Computed values

trigonal BiSb$_3$Si$_6$S$_{18}$ (space group P3, no. 143); DFT-HSE06 (remark: doubtful: the cell and its end members may not have kept one structure); ΔH$_{mix}$ relative to Bi$_2$Si$_3$S$_9$ (P63/m) and Sb$_2$Si$_3$S$_9$ (P63/m): 1.075 meV atom⁻¹
trigonal Bi$_3$SbSi$_6$S$_{18}$ (space group P3, no. 143); DFT-PBEsol (remark: doubtful: the cell and its end members may not have kept one structure); ΔH$_{mix}$ relative to Bi$_2$Si$_3$S$_9$ (P63/m) and Sb$_2$Si$_3$S$_9$ (P63/m): 0.887 meV atom⁻¹